According to DD-r2SCANH, a neutral missing indium atom (VIn) (site 4 of 6) in ordered In₀.₇₅Ga₀.₁₂₅Al₀.₁₂₅N (Pm, monoclinic) (calculated in a cell of 32 atoms) has a calculated max. energy gap near EF of 1.300 eV, a calculated HOMO-LUMO energy gap ΔEHL of 1.300 eV, a total magnetization of the cell of 3 Bohr magnetons and a largest local magnetic moment (spin contribution) of 0.738 Bohr magnetons.

According to HSE06, As2 Ba3 Ca3 P4 (P6̄2m, hexagonal) has a calculated max. energy gap near EF of 0.797 eV and a calculated HOMO-LUMO energy gap ΔEHL of 0.797 eV.

According to optB88-vdW, tin incorporated on the niobium sublattice (SnNb) in Al1 Ba2 Nb1 O6 (Fm3̄m, cubic) (1 in every 4 substituted) has a calculated max. energy gap near EF of 2.941 eV and a calculated HOMO-LUMO energy gap ΔEHL of 0.000 eV.

According to HSE06, bromine incorporated on the sulfur sublattice (BrS) (site 4 of 4) in Pb6 S4 Se1 Te1 (Cm, monoclinic) (1 in every 12 substituted) has a calculated max. energy gap near EF of 1.089 eV and a calculated HOMO-LUMO energy gap ΔEHL of 0.000 eV.